With MS0, we obtain for BiRhBaO6 [No. 163] a magnetization M of 0.22 μB per atom. Calculations on CoRh2Ge [No. 139] with GGA-PBEsol yield a mass density of 10.91 g cm⁻³, a mean nearest-neighbour distance of 2.582 angstrom, a cell parameter a of 3.883 angstrom, a unit-cell edge length c of 6.807 angstrom and an average distance from the Ge site to its 12 nearest neighbors of 2.637 angstrom.